Calculated properties

An O atom (bonded to 2 In and 2 Ga; 3.26 Å from the defect) at an O vacancy (charge 0; the missing O was bonded to 2 In and 1 Ga; nearest metals In at 1.6 Å, Ga at 1.6 Å, In at 2.3 Å, In at 3.2 Å and Ga at 3.5 Å) in amorphous In-Ga-O with In:Ga = 3:1 was studied in DFT (r2SCAN) (remark: not checked against measurements; a learned potential made the glass; with the core hole its sign may differ), where its O 1s binding energy shift in the initial-state approximation, relative to the O mean in the pristine film equals 0.30 eV and its O 1s binding energy shift without final-state effects, relative to the same atom in the absence of the defect equals -0.06 eV.